crystal & system & method & remark & reacting Mo-C distance at the transition state (shorter of two) [Å] & reacting Mo-C distance at the transition state (longer of two) [Å] \\
\hline
bare Mo(110) slab & reaction Mo(CO)6 → Mo(CO)5* + CO* at a full inhibitor layer of N,N-dimethylaniline (bound by PhNMe2 → C8H10N* + ½ H2; 2.0 per nm²), less one molecule per cell,, surface cell area 1.54 nm² & r2SCAN+rVV10 & an unconfirmed saddle & 2.15 & 3.09 \\